Simulation summary

Crystal; Symmetry; Theory; Result; lab value
monoclinic CoSn2; C2/m, monoclinic; DFT (r2SCAN); "Im ε_inter at ħω = 3 eV 22; Im ε_inter at ħω = 5 eV 8.5"; -
Ra2Ag3CuSn2S8; P1; r2SCAN+rVV10; "EFG tensor eigenvalue V_zz for Cu -7.90 ×10²¹ V/m²; asymmetry parameter of the electric field gradient at Cu 0.93; absolute value of eQV_zz/h at the copper nucleus 42.0 MHz; max. NQR freq. (Cu) 23.8 MHz"; -
orthorhombic Ga5Ru6Ta; Cmmm, orthorhombic; DFT (r2SCAN); "tantalum 5d occupation number per atom 3.6; occupied Ta 5d band center relative to the Fermi level -3.25 eV; ruthenium 4d occupation number per atom 7.4; occupied Ru 4d band center relative to the Fermi level -2.22 eV; gallium 4s occupation number per atom 1.0; occupied Ga 4s band center relative to the Fermi level -7.47 eV"; -
tetragonal FrRb2TaTe4; I-42m, tetragonal; r2SCAN+rVV10; "E_hull 28 meV/atom; crystal density 5.10 g cm⁻³; spin-orbit-corrected formation energy per atom -0.930 eV/atom"; -
dhcp Al; P63/mmc; DFT (r2SCAN); B_0 92 GPa; Al (Fm-3m): bulk modulus 75.5 GPa (293 K)
tetragonal HfMoZnZr; P4mm, tetragonal; DFT (r2SCAN); "ε_1 at 633 nm 4.8; Im(ε) at 633 nm 18"; -
tetragonal CaGa3La2Pd4; P-4m2, tetragonal; DFT (r2SCAN); "free-carrier plasma frequency 3.51 eV; r.m.s. Fermi speed 4.00 ×10⁵ m/s; λ × ρ_0 16.7 ×10⁻¹⁶ Ω m²; lowest plasma frequency ω_p 2.25 eV; largest principal plasma frequency 4.00 eV; ρλ along the most favorable axis 12.9 ×10⁻¹⁶ Ω m²"; -
Pd8SnAs2; P-1; DFT (r2SCAN); formation energy from the elements -0.4 eV/atom; -